Computed values

MoSi$_2$ (C11b), (114)[1-10] symmetric tilt GB, As on Si site, on a Si site at a distance of 0.7 Å from the grain boundary plane, 1 solute atom per 0.81 nm² of boundary
functional: r²SCAN
remark: not checked against measurements
segregation energy relative to a substitutional site in bulk MoSi$_2$ (negative = favorable segregation): -0.12 eV